potassium barium nickel oxide (KBa7Ni8O24) (space group P-6m2, hexagonal)
functional: r2SCAN
mass density: 5.82 g/cm^3
decomposition energy (negative if stable): 20 meV per atom
cohesive energy Ec: 4.85 eV/atom
density of states at the Fermi level: 0.33 per eV per atom

Cu3WO6 (space group Pa-3)
functional: r2SCAN+U
mass density: 6.68 g/cm^3
decomposition energy (negative if stable): 35 meV per atom
measured: density = 6620 kg/m³